T-phase (P42/nmc) HfO2 (110) film with 6 layers of metal ions and vacuum on both sides, reference cell for hkl: 3.6 × 3.6 × 5.2 Å, O → NH substitutions per face: 1 per 26 Å²
functional: HSE06 on r²SCAN+rVV10 geometries
remark: not checked against measurements; the film left that phase as it relaxed, and what it became depends on the search; sensitive to the arrangement of H
absolute difference in E_vac between the top and bottom surfaces: 0.00 eV

a free-standing (010) film of 6 cation layers cut from antipolar orthorhombic (Pbca) ZrO2, indexed on a 10.1 × 5.3 × 5.1 Å cell, with 2 H2O taken up on each face per 51 Å² cell
functional: r²SCAN on r²SCAN+rVV10 geometries
remark: not checked against measurements; sensitive to the arrangement of H
absolute difference in E_vac between the top and bottom surfaces: 0.00 eV

substrate-free (-201) film of beta-Ga2O3 (C2/m) made up of 6 cationic layers, hkl for a 12.2 × 3.0 × 5.8 Å cell, 2×1 in-plane cell, +4 H2O per face per 45 Å²
functional: LDA on r²SCAN+rVV10 geometries
remark: not checked against measurements; some molecules are loosely bound and turn easily; sensitive to the arrangement of H
absolute difference in E_vac between the top and bottom surfaces: 0.01 eV

M-phase (P21/c) Hf0.5Zr0.5O2 (-111) film with 5 layers of metal ions and vacuum on both sides, Hf/Zr alternating plane by plane, after adsorption of 3 NH3 per side per 44 Å² cell
functional: r²SCAN+rVV10
remark: not checked against measurements; sensitive to the arrangement of H
absolute difference in E_vac between the top and bottom surfaces: 0.03 eV
IP − IP_bare (each from the bulk valence band edge and averaged over both faces): -2.66 eV

a free-standing (001) film of 10 cation layers cut from rutile (P42/mnm) TiO2, 2×2 cell, with 8 H2O taken up on each face per 84 Å² cell
functional: PBEsol on r²SCAN+rVV10 geometries
remark: not checked against measurements; sensitive to the arrangement of H
absolute difference in E_vac between the top and bottom surfaces: 0.01 eV

8-cation-layer α-Al2O3(01-12) slab (corundum, R-3c) in vacuum, hkl in the 4.8 × 4.8 × 13.0 Å cell setting, 3 H2O/24 Å² adsorbed on each face
functional: r²SCAN+rVV10
remark: not checked against measurements; some molecules are loosely bound and turn easily; sensitive to the arrangement of H
absolute difference in E_vac between the top and bottom surfaces: 0.00 eV
IP − IP_bare (each from the bulk valence band edge and averaged over both faces): -1.00 eV